Computed values

* the second intermediate in the aqueous cleavage of the Ga-Sb bond of Ga(OH)2(H2O)-SbH2 (a cluster model of GaSb) by HF, 3 further explicit waters, etchant at 1 mol/L, a path on which the metal first binds the new group; at this point: with the bond broken and a new group other than water on the metal: B3LYP-D4/C-PCM angle between the newly bound group and the leaving group at the reaction center 121 °
* α-cristobalite SiO2(101) with 4.9 single silanols per nm², reaction O-In(acac)2* + H2O → O-In(OH)(acac)* + Hacac (co-reactant's ligand exchange; following O-H* + In(acac)3 → O-In(acac)2* + Hacac; the grafted In is bonded to one O and one OH of the surface), 1.63 nm² cell: r²SCAN+rVV10 (remark: this method missed its lab check on barriers; a higher saddle may lie on the way; a lower path may exist; the path ends above the lowest product, and the step's own rise may be far lower) effective activation barrier E_eff (maximum height of any state above any preceding state, desorption included) 2.46 eV
* In3AlAs4 [P-43m], Bi on In's site, an ordered alloy: r²SCAN+rVV10 with HSE06 band edges (remark: spin-orbit coupling matters here, and is left out; a charge may not be stable) (2+/+) thermodynamic transition level above the valence band edge 0.20 eV, (2+/+) thermodynamic transition level below the conduction band edge 0.84 eV
* wurtzite-structure AlN with 6.25% anion-site occupancy by oxygen and 2.08% charge-compensating metal-site vacancies, (0001) film at +1% biaxial strain, Al47N45O3 cell, uniform polarization reversal through the layered hexagonal structure: r²SCAN+rVV10 (remark: this method missed its lab check; real films switch at far lower fields) intrinsic Ec from the steepest slope of the path (forward) 34.1 MV/cm, homogeneous-switching coercive field from the path's steepest slope, backward 34.2 MV/cm
* wurtzite ZnO [P63mc], Li on Zn's site next to a vacancy of O, charge 0, spin 1/2, about Cs symmetry, nucleus: O with 4 Zn at 1.94 to 1.99 Å, 1.94 Å from the atom with the most spin, mean of 2 alike, the lower in isotropic coupling's size of 2 such: hybrid DFT (HSE06) (remark: this charge is never the stable one) l = 1 component of the spin population in the atom's PAW sphere 0.016 electrons
* Ge4Se3S [P-1, triclinic], Rh-on-Ge substitution, an ordered alloy, on the 2i site with 1 S + 2 Se neighbours at a mean 2.53 Å: hybrid DFT (HSE06) distance between Rh and its nearest neighbor Ge in the -2 charge state 2.44 angstrom, Rh off-site displacement, q = -2 0.94 angstrom, distance between Rh and its nearest neighbor Ge in the -3 charge state 2.39 angstrom, Rh off-site displacement, q = -3 0.95 angstrom
* baddeleyite-type hafnium oxide, complex formed by a S-on-O substitution and a Nb-on-Hf substitution, in its lowest form at each charge: hybrid DFT (HSE06) (remark: not checked against measurements) lowest eigenvalue of the elastic dipole tensor in charge state +1, with the Fermi level at the VBM (positive for lattice expansion) -5.9 eV, middle of the three eigenvalues of the elastic dipole P, charge state q = +1, Fermi level pinned at the VBM, P > 0 for expansion 1.8 eV, elastic dipole tensor, max. principal value (q = +1, EF at VBM, > 0 for expansion) 17.1 eV
* Al vacancy near the interface of SiO2 deposited on the polar faces of Al0.25Ga0.75N, 3.1 Å into the Al0.25Ga0.75N from interface 1, the metal face, (0001), of Al0.25Ga0.75N against SiO2, at a site bonded to 4 N: HISS (remark: one site in one model; the defect moves or rebonds away from this site; not converged with the cell's size; a broken-symmetry spin state; the same calculation in HSE06 missed its lab check) defect effective U parameter centered on charge state +2 -1.33 eV
* (0001) surface of α-Al2O3, hydroxylated with 15.3 bridging OH per nm², reaction O-GaMe2* + H2O → O-GaMe(OH)* + CH4 (co-reactant's ligand exchange; following O-H* + GaMe3 → O-GaMe2* + CH4; the grafted Ga is bonded to one O and one OH of the surface), 1.37 nm² cell: RPBE//r²SCAN+rVV10 (remark: r2SCAN+rVV10 missed its lab check on barriers) activation energy from the adsorbed state 1.09 eV, ΔE‡ relative to separated reactants 0.85 eV, backward activation energy from the adsorbed product complex 1.56 eV
* amorphous In-Ga-Zn oxide (In:Ga:Zn = 3:1:1), O atom (neighbours Zn at 1.86 Å (which has 3 O), Zn at 1.93 Å (4 O), Zn at 1.94 Å (4 O); 3.38 Å from the defect) at an O vacancy with one H 3.9 Å away (charge -1; as H on metal; the missing O was bonded to 2 In and 1 Zn; the metals nearest to the vacant site are Ga at 1.1 Å, Zn at 1.8 Å, Zn at 2.0 Å, In at 3.3 Å and Zn at 3.4 Å): LAK on r²SCAN geometries (remark: such values missed their lab check; a learned potential made the glass; it may ionize in a larger cell; metals trap two of the electrons, and in HSE06 such forms are almost never as stable as charge +1) nuclear quadrupole coupling constant C_Q of ¹⁷O 3.67 MHz, EFG tensor asymmetry 0.34
* gas-phase dissociative ionization e⁻ + Rh(NMe2) → Rh + NMe2⁺ (rearranged) + 2 e⁻: CCSD(T)//ωB97X-D3(BJ) (remark: not checked against measurements; a ground state's spin is unsure; an atom's spin-orbit lowering may be too small) thermochemical reaction threshold ΔE(0 K) 7.99 eV
* vacant Ga site near the interface of Al2O3 on a GaAs(001) substrate with Ga termination, 3.2 Å into the GaAs from interface 1, the upper cation-terminated (001) face of GaAs against Al2O3, at a site bonded to 4 As: TASK (remark: one site in one model; includes a wider rearrangement of the stack; the defect moves or rebonds away from this site; not converged with the cell's size; the same calculation in HSE06 missed its lab check) +3/+1 CTL relative to the GaAs VBM 0.02 eV, +1/-3 CTL relative to the GaAs VBM 0.82 eV
* MgZnO2 [Pmc21], Si on O's site, an ordered alloy, on the 2a site with 2 Mg + 2 Zn neighbours at a mean 1.98 Å: hybrid DFT (HSE06) (remark: this charge state isn't settled) distance between Si and its nearest neighbor O in the +3 charge state 1.67 angstrom, Si off-site displacement, q = +3 2.10 angstrom, distance between Si and its nearest neighbor O in the +2 charge state 1.69 angstrom, Si off-site displacement, q = +2 2.16 angstrom
* scandium trialuminide (Al3Sc) [Pm-3m, cubic], substrate-free layer, 0.71 nm thick, parallel to the (111) plane, 3 atomic layers, with 3.5 F atoms/nm² adsorbed in an ordered layer on the top face, 300 K, current along [10-1]: RPBE on rescaled r²SCAN geometries (remark: not checked against measurements; for the clean film: very sensitive to the Fermi level) ballistic conductance normalised by that of the bare film for the same transport direction 0.885
* amorphous In-Ga-Zn-O (In:Ga:Zn = 3:2:1), O atom (bonded to 1 In and 2 Ga; 2.90 Å from the defect) at an O vacancy (charge +2; the missing O was bonded to 1 In and 2 Ga; nearest metals Ga at 1.7 Å, In at 2.3 Å, Ga at 2.9 Å, Ga at 3.0 Å and In at 3.5 Å): DFT (r2SCAN) (remark: not checked against measurements; a learned potential made the glass; without the cell's charged background, about 0.2 eV higher per unit of positive charge; with the core hole its sign may differ) initial-state contribution to the O 1s binding energy shift from the average over O atoms in the defect-free film 0.05 eV, initial-state oxygen 1s core-electron binding energy minus that of the same atom without the defect -0.21 eV
* Rh [Fm-3m], solute Mo on the (111) surface, unreconstructed, with the B step (close-packed, with a triangular microfacet), on the vicinal (332) surface with terraces 12.3 Å wide, one Mo per 8.0 Å of step, with Mo in place of a top-layer Rh atom in the terrace's middle: RPBE on rescaled PBEsol geometries μ(Mo) 0.0 μB